Computed values

Q: What does HSE06 hybrid DFT give for a slab model of the (100) surface of CaPd4In2 (approximately 12 Å thick, indexed in the ordered unit cell, with Sr on the outermost Ca sites)?
A: The DOS within ~0.2 eV of E_F is 0.299 states/eV per atom.